Calculated properties

At the r²SCAN+rVV10 level, CF3COOH adsorbed on amorphous SiO2 surface bearing 4.1 OH groups per nm² (1.45 nm² surface unit cell) (remark: one patch of a glass that a learned potential made; the slab has a lower form) shows a shortest distance from the molecule's H to the surface's O of 1.69 Å, a shortest distance from the molecule's O to the surface's H of 1.75 Å, an elongation of the molecule's most stretched O-H bond on adsorption of 3 % and a net Bader charge of the adsorbed molecule of -0.03 e.
At the r²SCAN+rVV10 level, H2O adsorbed on a full inhibitor layer of (dimethylamino)trimethylsilane (bound by SiMe3(NMe2) + H* → SiC3H9* + C2H7N; 2.7 per nm²) on OH-terminated a-MoO3 (4.1 OH/nm²) as a model for molybdenum native oxide (1.46 nm² surface unit cell) (remark: one patch of a glass that a learned potential made) shows a shortest distance from the molecule's H to the surface's O of 1.88 Å and a net Bader charge of the adsorbed molecule of -0.02 e.
According to r²SCAN+rVV10, H2 adsorbed on a full inhibitor layer of acetic acid (bound by AcOH → C2H3O2* + ½ H2; 6.7 per nm²) on clean Cu(111) (1.48 nm² surface unit cell) has a shortest distance from the molecule's H to the surface's O of 2.52 Å and a net Bader charge of the adsorbed molecule of 0.00 e.
According to r²SCAN+rVV10, methoxo(methyl)bis(methylcyclopentadienyl)hafnium adsorbed on a full inhibitor layer of (dimethylamino)trimethylsilane (bound by SiMe3(NMe2) + H* → SiC3H9* + C2H7N; 2.5 per nm²), less one molecule per cell, on amorphous HfO2 surface bearing 6.7 OH groups per nm² (1.19 nm² surface unit cell) (remark: one patch of a glass that a learned potential made) has a shortest distance from the molecule's H to the surface's O of 2.36 Å, a height of the precursor's Hf above the undisturbed layer's top heavy atom of -0.9 Å and a net Bader charge of the adsorbed molecule of -0.01 e.